Computed values

r2SCAN gives BaCaGa (P4/nmm) a field gradient Vzz (Ba) of 1.84 ×10²¹ V/m², a field gradient's asymmetry (Ba) of 0.00, a quadrupole coupling size (Ba) of 10.5 MHz, a highest NQR line (Ba) of 5.25 MHz, a field gradient Vzz (Ca) of 0.45 ×10²¹ V/m² and a field gradient's asymmetry (Ca) of 0.00.

r2SCAN gives Ca2Ag3GaAl4 (P-4m2) a field gradient Vzz (Ca) of 1.35 ×10²¹ V/m², a field gradient's asymmetry (Ca) of 0.34, a quadrupole coupling size (Ca) of 1.34 MHz, a highest NQR line (Ca) of 0.283 MHz, a field gradient Vzz (Ga) of -3.55 ×10²¹ V/m² and a field gradient's asymmetry (Ga) of 0.00.

r²SCAN+rVV10 predicts that monoclinic Sn$_3$AsTeS (P2$_1$/m, no. 11) has a field gradient Vzz (As) of -8.57 ×10²¹ V/m², a field gradient's asymmetry (As) of 0.17, a quadrupole coupling size (As) of 64.4 MHz, a highest NQR line (As) of 32.4 MHz, a field gradient Vzz (Te) of 10.5 ×10²¹ V/m² and a field gradient's asymmetry (Te) of 0.94.

r²SCAN+rVV10 gives rhombohedral CsYIn$_2$I$_6$ (R3, no. 146) a field gradient Vzz (Cs) of 2.48 ×10²¹ V/m², a field gradient's asymmetry (Cs) of 0.00, a quadrupole coupling size (Cs) of 0.206 MHz, a highest NQR line (Cs) of 0.044 MHz, a field gradient Vzz (Y) of -0.69 ×10²¹ V/m² and a field gradient's asymmetry (Y) of 0.00.

r2SCAN predicts that cubic Mg$_2$Cu$_6$Ga$_5$ (Pm$\bar{3}$, no. 200) has a field gradient Vzz (Mg) of -1.64 ×10²¹ V/m², a field gradient's asymmetry (Mg) of 0.51, a quadrupole coupling size (Mg) of 7.89 MHz and a highest NQR line (Mg) of 2.26 MHz.

r2SCAN gives monoclinic In$_3$HfF$_9$ (Cc, no. 9) a field gradient Vzz (Hf) of 12.7 ×10²¹ V/m², a field gradient's asymmetry (Hf) of 0.93, a quadrupole coupling size (Hf) of 1035 MHz and a highest NQR line (Hf) of 201 MHz.

r2SCAN predicts that orthorhombic ScTi$_2$Pd$_3$ (Cmmm, no. 65) has a field gradient Vzz (Sc) of -1.22 ×10²¹ V/m², a field gradient's asymmetry (Sc) of 0.97, a quadrupole coupling size (Sc) of 6.50 MHz and a highest NQR line (Sc) of 1.25 MHz.

r2SCAN gives Zr3AuIn2 (P4/mmm) a field gradient Vzz (In) of -15.0 ×10²¹ V/m², a field gradient's asymmetry (In) of 0.00, a quadrupole coupling size (In) of 279 MHz and a highest NQR line (In) of 46.6 MHz.